## anatase (TiO2), (001) biaxial strain, ε = -1.5%
GGA-PBEsol results
lowest optical phonon frequency at Γ (imaginary shown as negative): 149.9 cm⁻¹
mean electronic dielectric constant ε∞: 6.647
zero-frequency electronic refractive index (directional average): 2.578
birefringence n∥ − n⊥ relative to the optic axis: -0.125
measured: unstrained TiO2 (anatase, I41/amd): electronic permittivity 6.25 (single crystal, from square of refractive index), refractive index 2.49 (at 589 nm, bulk), size of the birefringence 0.073 (at 589 nm, uniaxial negative)

## hexagonal close-packed Rh
GGA-PBE results
lowest optical phonon frequency at Γ (imaginary shown as negative): 147.8 cm⁻¹